DFT results

- H5 Na3 O16 Se4 (P-1): r2SCAN meta-GGA ∂E_g/∂p 32.9 meV/GPa, calculated volume deformation potential of the band gap a_V -0.77 eV, calculated V(∂E_g^dir/∂V) -0.86 eV, inverse volume compressibility 23.5 GPa
- Cu2 P1 S4 (I-42m): r2SCAN meta-GGA formation energy from the elements -0.33 eV/atom
- Sr4PdZn (C2/c): r2SCAN meta-GGA Pd 4d electron count per atom (filled states) 9.7, occupied Pd 4d band center relative to the Fermi level -2.70 eV, Zn 3d electron count per atom (filled states) 10, occupied Zn 3d band center relative to the Fermi level -7.29 eV
- Al1 Mn1 Ni6 (P4/mmm): r2SCAN meta-GGA reflectance at a wavelength of 450 nm 59 %, reflectance at a wavelength of 550 nm 66 %, reflectance at a wavelength of 633 nm 62 %, reflectance at a wavelength of 650 nm 60 %
- anti-PbCl2-type Cs2Se: r²SCAN+rVV10 ∂E_g/∂p 229 meV/GPa, calculated volume deformation potential of the band gap a_V -2.96 eV, calculated V(∂E_g^dir/∂V) -3.99 eV, inverse volume compressibility 12.9 GPa
- Mn6 O24 P7 (P2_1/m): r²SCAN+U D(E_F) 0.16 per eV per atom
- Au5 Mg6 Ni1 (Cmmm): r2SCAN meta-GGA ħω_p (intraband, unscreened) 7.73 eV, lowest unscreened intraband plasma energy over electric-field directions 7.59 eV, −Re(ε)/Im(ε) at a wavelength of 633 nm 1.2, absorptance averaged over the solar spectrum in the opaque limit 19 %, light transmittance τ_v of a 10 nm layer 21 %, spectral width of the hyperbolic regime 0.00 eV
- NaCl-type YbP: r2SCAN meta-GGA Yb 5d partial density of states at the Fermi level per eV per Yb atom 0.27, Yb 4f partial density of states at the Fermi level per eV per Yb atom 3.63, P 3p partial density of states at the Fermi level per eV per P atom 0.61
- Sc2InSe (P63/mmc): r2SCAN meta-GGA volume 22.5 A^3/atom
- Co1 La3 Y1 (C2/m): r2SCAN meta-GGA CIELAB lightness 81, redness (a*) -1, CIE 1976 b* coordinate 1, CIELAB chroma 1
- Au2 Cu4 Pt3 (C2/m): r2SCAN meta-GGA D(E_F) 0.35 per eV per atom
- Au8 Ge2 Zn1 (C2/m): r2SCAN meta-GGA D(E_F) 0.28 per eV per atom